With PET-OMAD-S (machine-learned potential), we obtain for Sn2BAs in Cmcm a ΔHf of 0.26 eV/atom.
Calculations on ScSCl in Pmmn with RPA@r²SCAN yield a ΔHf of -2.32 eV/atom.
With HSE06, we obtain for AgGaSnSe4 in Imma a ΔHf of -0.42 eV/atom.
Calculations on CBrN in Pmmn with LDA (remark: doubtful: it relaxed to a cell whose proportions differ from the given one's by over 8%) yield a ΔHf of 0.41 eV/atom. As measured, CBrN (Pmmn) has a formation enthalpy of 32.5 kcal/mol (298 K, alkaline hydrolysis calorimetry).
Calculations on Pt4S5Te3 in Pm with r²SCAN+rVV10 (remark: doubtful: it includes the strain energy of another functional's geometry) yield a ΔHf of -0.44 eV/atom.
With r2SCAN, we obtain for V4SnC2Se in P-6m2 a ΔHf of -0.54 eV/atom.
Calculations on NdNb2Al4 in I4/mmm with PET-OMat-S (machine-learned potential) yield a ΔHf of -0.41 eV/atom.
Calculations on Sr2MgTe3 in P-3m1 with MS2 yield a ΔHf of -1.49 eV/atom.
Calculations on Ti2VMoSe8 in Cm with HSE06 (remark: doubtful: it includes the strain energy of another functional's geometry) yield a ΔHf of -0.92 eV/atom.
Calculations on Pt2PdNi3 in P3m1 with r²SCAN+rVV10 (remark: doubtful: it includes the strain energy of another functional's geometry) yield a ΔHf of 0.00 eV/atom.
With LDA, we obtain for FePdB2 in Imma (remark: doubtful: it includes the strain energy of another functional's geometry) a ΔHf of -0.19 eV/atom.
With MACE-MPA-0 (machine-learned potential), we obtain for CaAuAg3 in I4mm a ΔHf of -0.27 eV/atom.
With RPA@PBEsol, we obtain for CoFe in R-3m (remark: doubtful: it includes the strain energy of another functional's geometry) a ΔHf of 0.08 eV/atom.
Calculations on HfTaS3Te in P3m1 with LDA (remark: doubtful: it includes the strain energy of another functional's geometry) yield a ΔHf of -1.16 eV/atom.
With PBEsol, we obtain for RuZrNbN2 in R3m a ΔHf of -0.92 eV/atom.
With r2SCAN, we obtain for MnNi6In in P4/mmm a ΔHf of -0.12 eV/atom.
Calculations on Ca2Al3Ga5 in Amm2 with LDA (remark: doubtful: it includes the strain energy of another functional's geometry) yield a ΔHf of -0.32 eV/atom.
With r2SCAN, we obtain for MoPtSi in Cmmm a ΔHf of -0.21 eV/atom.
With SevenNet-l3i5 (machine-learned potential), we obtain for Cr2Pt3 in I4/mmm a ΔHf of -0.23 eV/atom.
Calculations on PbSnSe3 in Amm2 with SCAN (remark: doubtful: it includes the strain energy of another functional's geometry) yield a ΔHf of -0.26 eV/atom.
With SCAN, we obtain for Ni7GaAs2 in I4/mmm a ΔHf of -0.29 eV/atom.
With r2SCAN, we obtain for Rb2Sc2Bi2S in I4/mmm (remark: doubtful: it includes the strain energy of another functional's geometry) a ΔHf of -1.16 eV/atom.
Calculations on RuNiPtGa in F-43m with SOGGA yield a ΔHf of -0.08 eV/atom.
Calculations on ZrHf2Al4 in I4/mmm with SG4 yield a ΔHf of -0.37 eV/atom.